Calculated properties

With r²SCAN + SOC, we obtain for Ba3Mg2Sb4 (C2/m) (remark: The undoped crystal's own electrons and holes change the coefficient by 10 μV/K or more up to 10²⁰ per cm³ at 300 K, up to 10²⁰ at 600 K and up to 10²⁰ at 900 K, and the second set's often at heavier doping and lower temperature too. Those values, of which some even have their sign reversed, hang on the overlap, and on giving electrons and holes the same relaxation time. r2SCAN can close a real gap. HSE06 gives these bands no gap) an intrinsic conductivity normalised by the relaxation time τ at 300 K of 9.0 ×10¹⁸ per Ω m s, an intrinsic conductivity normalised by the relaxation time τ at 600 K of 13 ×10¹⁸ per Ω m s and an intrinsic conductivity normalised by the relaxation time τ at 900 K of 17 ×10¹⁸ per Ω m s.
Calculations on BaHCl (P4/nmm) with DFT (r2SCAN) yield an energy above the convex hull of 0.0 meV/atom, an atomization energy per atom of 3.75 eV atom⁻¹ and a theoretical density of 4.12 g cm⁻³. Experimentally, BaHCl (P4/nmm) has a density of 4.08 g/cm³ (PbClF type, 298 K).
With r²SCAN+rVV10, we obtain for RbHf2Br9 (P2/c) (at 300 K) a phonon thermal conductivity of 0.27 W/m-K, a monoisotopic lattice thermal conductivity of 0.27 W/m-K, a lattice thermal conductivity at a crystallite size of 100 nm of 0.25 W/m-K, a thermal diffusivity α (lattice only) of 0.22 mm²/s, an isochoric volumetric heat capacity of 1.24 MJ/(m³ K) and a heat-capacity-weighted relative anharmonic linewidth (% of phonon frequency) of 7.3.
With DFT (r2SCAN), we obtain for Mg2PSe (#160) an average on-site force constant of Mg of 74 N/m, an average on-site force constant of P of 130 N/m and an average on-site force constant of Se of 76 N/m.
With DFT (r2SCAN), we obtain for Ca2Pb (dicalcium plumbide) (#62) (at 300 K) a Λ_median of heat-carrying phonons of 25 nm, a median phonon group velocity (heat-carrying modes) of 1.7 km s⁻¹ and a median τph (heat carriers) of 14 ps.
Calculations on holes in CaSb2F12 (P-1) with HSE06 + SOC (remark: The holes are so heavy that they may hop rather than move in bands, which the calculation assumes) yield a Seebeck coefficient at 300 K and a carrier concentration of 1e+18 cm⁻³ of 863 μV/K, a Seebeck coefficient at 300 K and a carrier concentration of 1e+19 cm⁻³ of 665 μV/K, a Seebeck coefficient at 300 K and a carrier concentration of 1e+20 cm⁻³ of 466 μV/K and a Seebeck coefficient at 300 K and a carrier concentration of 1e+21 cm⁻³ of 268 μV/K.
With DFT (r2SCAN), we obtain for BaTiSi3O9 (P-6c2) a maximum Pockels coefficient r_max of 2.07 pm/V, a maximum n³r of 11.2 pm/V and a max. EO figure of merit n³r/εr (εr parallel to the field) of 1.11 pm/V.
Calculations on LiInRh4O8 (F-43m) with DFT (r2SCAN) yield a Li-projected mean phonon frequency of 325 cm^-1, an In-projected mean phonon frequency of 165 cm^-1, a Rh-projected mean phonon frequency of 259 cm^-1 and an O-projected mean phonon frequency of 485 cm^-1.
Calculations on AlAg2AsS4 (#1) with DFT (r2SCAN) (remark: signs depend on the cell's orientation) yield an ionic part of the EO coefficient r22 of 5.46 pm/V, an ionic part of the EO coefficient r52 of -3.18 pm/V, an ionic part of the EO coefficient r63 of -3.07 pm/V, an ionic part of the EO coefficient r41 of -2.16 pm/V, an ionic part of the EO coefficient r62 of 3.51 pm/V and an ionic part of the EO coefficient r23 of -3.39 pm/V.
With HSE06 + SOC, we obtain for conduction electrons in CuGaS2O8 (#12) a Seebeck coefficient at 300 K and a carrier concentration of 1e+18 cm⁻³ of -417 μV/K, a Seebeck coefficient at 300 K and a carrier concentration of 1e+19 cm⁻³ of -225 μV/K and a Seebeck coefficient at 300 K and a carrier concentration of 1e+20 cm⁻³ of -75 μV/K.
With DFT (r2SCAN), we obtain for Ba3GaN3 (P63/m) an εs of 19.1.
With DFT (r2SCAN), we obtain for Cr2ScRbO8 (#12) a Rb-projected mean phonon frequency of 66 cm^-1, a Sc-projected mean phonon frequency of 263 cm^-1, a Cr-projected mean phonon frequency of 451 cm^-1 and an O-projected mean phonon frequency of 430 cm^-1.
With HSE06 + SOC, we obtain for conduction electrons in YPS (#62) a Seebeck coefficient at 600 K and a carrier concentration of 1e+18 cm⁻³ of -548 μV/K, a Seebeck coefficient at 600 K and a carrier concentration of 1e+19 cm⁻³ of -350 μV/K, a Seebeck coefficient at 600 K and a carrier concentration of 1e+20 cm⁻³ of -158 μV/K and a Seebeck coefficient at 600 K and a carrier concentration of 1e+21 cm⁻³ of -38 μV/K.
With PBEsol+U, we obtain for BaV3B4O12 (#1) a highest longitudinal-optic (LO) polar mode frequency of 1365 cm^-1.
With PBEsol + SOC, we obtain for Rh2Th (#194) an unscreened plasma energy ħω_pl of 1.9 eV, a root mean square electron velocity on the Fermi surface of 0.32 ×10⁶ m/s, a D(EF) including both spins of 0.26 per eV per atom, a λe-ph of 0.23, a transport e-ph coupling strength (λtr) of 0.24 and an energy below which phonons contribute 50% of the transport coupling constant λtr of 10 meV.
Calculations on CaSr2Te3 (#71) with hybrid DFT (HSE06) yield an optical dielectric constant of 5.44, a n of 2.33, a birefringence of 0.002, a sub-bandgap reflectance of 0.160 and a high-frequency polarizability α∞ of 30.2 Å³ per formula unit.
With DFT (r2SCAN), we obtain for CaZrS3O12 (#161) a maximum Pockels coefficient r_max of 2.26 pm/V, a maximum n³r of 8.85 pm/V and a max. EO figure of merit n³r/εr (εr parallel to the field) of 1.21 pm/V.
With r²SCAN + SOC, we obtain for holes in La3Y13O24 (C2) a peak thermoelectric power factor per relaxation time at 300 K of 6.1 ×10¹⁰ W/(m K² s), a peak thermoelectric power factor per relaxation time at 600 K of 6.9 ×10¹⁰ W/(m K² s) and a peak thermoelectric power factor per relaxation time at 900 K of 7.8 ×10¹⁰ W/(m K² s).
With DFT (r2SCAN), we obtain for Nb7BaO9 (#123) an average phonon frequency of 322 cm^-1, a Debye temperature θD from the average phonon frequency of 618 K, a width of the largest phonon bandgap of 75 cm^-1, an E_ZPE of 59.9 meV/atom and a heat capacity per unit mass at constant volume and 298 K of 0.365 J/(g K).
Calculations on Sn2Zn2Sb3As (#5) with HSE06 + SOC yield a ni(300 K) of 1e+15 per cm³, a ni(600 K) of 1.8e+17 per cm³ and a ni(900 K) of 1.6e+18 per cm³.
Calculations on conduction electrons in HfMg6S8 (#225) with r²SCAN + SOC yield a Seebeck coefficient at 600 K and a carrier concentration of 1e+18 cm⁻³ of -728 μV/K, a Seebeck coefficient at 600 K and a carrier concentration of 1e+19 cm⁻³ of -529 μV/K, a Seebeck coefficient at 600 K and a carrier concentration of 1e+20 cm⁻³ of -331 μV/K and a Seebeck coefficient at 600 K and a carrier concentration of 1e+21 cm⁻³ of -135 μV/K.
With hybrid DFT (HSE06), we obtain for CoBa2SbO6 (#139) an optical dielectric constant of 4.96, a n of 2.23, a birefringence of 0.239, a sub-bandgap reflectance of 0.145 and a high-frequency polarizability α∞ of 18.2 Å³ per formula unit.
Calculations on wurtzite boron nitride with DFT (r2SCAN) yield a Fröhlich coupling constant α for electrons of 0.465, an Eb (electron polaron) of 75 meV, a polaronic electron mass of 0.45 m0, a Fröhlich polaron coupling constant for holes of 0.662, a polaron binding energy for holes of 107 meV and a polaron effective mass mp* (holes) of 1.0 m0.
With HSE06 + SOC, we obtain for holes in Ca2Ga2Se2S3 (P-3m1) a Seebeck coefficient at 900 K and a carrier concentration of 1e+18 cm⁻³ of 674 μV/K, a Seebeck coefficient at 900 K and a carrier concentration of 1e+19 cm⁻³ of 476 μV/K, a Seebeck coefficient at 900 K and a carrier concentration of 1e+20 cm⁻³ of 280 μV/K and a Seebeck coefficient at 900 K and a carrier concentration of 1e+21 cm⁻³ of 101 μV/K.
Calculations on CuLiO (#139) with DFT (r2SCAN) yield a Li-projected mean phonon frequency of 407 cm^-1, a Cu-projected mean phonon frequency of 168 cm^-1 and an O-projected mean phonon frequency of 457 cm^-1.
Calculations on conduction electrons in Hg2MgS3 (#36) with r²SCAN + SOC yield a peak thermoelectric power factor per relaxation time at 300 K of 1.6 ×10¹⁰ W/(m K² s), a peak thermoelectric power factor per relaxation time at 600 K of 4.3 ×10¹⁰ W/(m K² s) and a peak thermoelectric power factor per relaxation time at 900 K of 7.7 ×10¹⁰ W/(m K² s).
Calculations on CuLuS2 (#62) with DFT (r2SCAN) yield a Lu RMS displacement per axis at 0 K of 0.034 angstrom, a Cu RMS displacement per axis at 0 K of 0.055 angstrom and a S RMS displacement per axis at 0 K of 0.050 angstrom.
Calculations on VZnO3 (#62) with r²SCAN+U yield a maximum phonon wavenumber of 755 cm^-1, an ωLO,max at Γ of 755 cm^-1, an average phonon frequency of 351 cm^-1, a Debye temperature θD from the average phonon frequency of 674 K, a width of the largest phonon bandgap of 20 cm^-1 and an E_ZPE of 65.3 meV/atom.
With r²SCAN + SOC, we obtain for MgIn2SnAs4 (I-42m) (remark: The undoped crystal's own electrons and holes change the coefficient by 10 μV/K or more up to 10¹⁸ per cm³ at 600 K and up to 10¹⁹ at 900 K, and the second set's often at heavier doping and lower temperature too. Those values hang on the gap, and on giving electrons and holes the same relaxation time. r2SCAN usually makes a gap too narrow. HSE06 gives these bands a gap of 0.85 eV) an a-axis Seebeck coefficient αa (undoped, T = 300 K) of -766 μV/K, an a-axis Seebeck coefficient αa (undoped, T = 600 K) of -366 μV/K, an a-axis Seebeck coefficient αa (undoped, T = 900 K) of -234 μV/K, an intrinsic c-axis thermopower at 300 K of -749 μV/K, an intrinsic c-axis thermopower at 600 K of -352 μV/K and an intrinsic c-axis thermopower at 900 K of -220 μV/K.
With DFT (r2SCAN), we obtain for Aurivillius-phase barium bismuth tantalate (#139) a relative change in cell parameter a (%) for a relative volume change of 1% of 0.15 and a linear strain along c (%) per 1% increase in volume of 0.69.
Calculations on Cr4InAgSe8 (#216) with DFT (r2SCAN) yield an energy above the convex hull of 0.0 meV/atom, an atomization energy per atom of 3.60 eV atom⁻¹ and a theoretical density of 5.63 g cm⁻³.
Calculations on SrBa4F10 (#87) with hybrid DFT (HSE06) yield an optical dielectric constant of 2.19, a n of 1.48, a birefringence of 0.000, a sub-bandgap reflectance of 0.037 and a high-frequency polarizability α∞ of 19.4 Å³ per formula unit.